Calculated properties

Formula, Symmetry, Case, Method, Result
AgCuAs2S2, "Pmn21, no. 31", +0.5% isotropic strain within the (001) plane, DFT-PBE, V/N 22.0 Å3/atom
MgCr4S8, R3m, +1.5% uniaxial strain along [11-20], DFT (LDA), net magnetic moment μ 0.77 μ_B/atom